First-principles data

Calculations on MoTaS3Se in P-6m2 (on the lattice of MoReS3Se) with DFT (PBE) yield a calculated band-gap energy of 0.00 eV. When PbSnS2 (Pnma) is measured, the optical gap is 1.05 eV. With PBE0, we obtain for PbSnS2 in R-3m, no. 166 (remark: doubtful: the step to a band edge, which was taken from another method's bands, may not hold here) a calculated band-gap energy of 0.00 eV. Experimentally, ZrO2 (Fm-3m) has a band gap of 5.8 eV (cubic fluorite, indirect). Calculations on cubic ZrO2 with revPBE yield a calculated band-gap energy of 3.34 eV. Calculations on Cs2MnTe2 in Ibam (-1.5% uniaxial strain along [010]) with DFT (PBEsol) yield a calculated band-gap energy of 0.87 eV.